Calculated properties

| compound | symmetry | system | method | result |
|---|---|---|---|---|
| Zn3CdS2Te2 | P3m1, #156 | - | r2SCAN meta-GGA | average volume per atom 25.2 Å^3/atom |
| CrVW2N4 | P2/m, #10 | (1,1) superlattice | PET-OMat-S (machine-learned potential) | incompressibility 333 GPa |